DFT results

r2SCAN+U run on AgV2(P2O7)2 (P-1) finished: E_hull = 0.0 meV/atom, density = 3.61 g/cm^3